Computed values

* AsBa₂LaO₆ [Fm3̄m, #225]: r²SCAN volume 14.9 Å³/atom
* Ga₅Zr₁₁ [Amm2, #38]: r²SCAN root-mean-square Fermi velocity 1.68 10⁵ m/s
* Cs3Na3Bi2 [R-3m]: HSE06 computed band gap 0.62 eV
* 8H-zinc monosulfide: r²SCAN computed band gap 2.72 eV; vs experiment: band gap = 3.83 eV (8H)
* KIn(OH)4 [I-4]: r²SCAN electronic permittivity 2.25, lowest optical vibration at Γ 34 cm⁻¹, highest vibration at Γ, with the longitudinal shift 3441 cm⁻¹
* CsHNa₂Se₂ [I4mm, #107]: r²SCAN net magnetic moment 0.00 μB/atom
* TiSiAs4O14 [C2]: HSE06 computed band gap 5.02 eV
* AlBi₂InSe₆ [R3m, #160]: optB86b-vdW density 6.53 g/cm³